First-principles data

HSE06 run on Ag₂CuAsSe₄ (No. 82) finished: calculated VBM–CBM gap = 0.41 eV